LAK on r2SCAN geometries run on underdense amorphous InGaZnO4 of density 5.53 g/cm³, Ga atom (bonded to 4 O at 1.80 to 1.90 Å), defect-free quenched configuration #7 (remark: such values missed their lab check; a learned potential made the glass) finished: quadrupole coupling C_Q of ⁷¹Ga = 33.7 MHz